First-principles data

Calculations on the reaction SiH2(NEt2)2 → SiH2(NEt2)* + NEt2* (dissociative adsorption) on bare alpha-quartz SiO$_2$ (0001) with bridging-oxygen (siloxane) termination (1.44 nm² cell) with r2SCAN+rVV10 (remark: the saddle may be that of another motion; charges from the smooth valence density) yield a net Bader charge on the gas-derived atoms at the transition state of 0.17 e.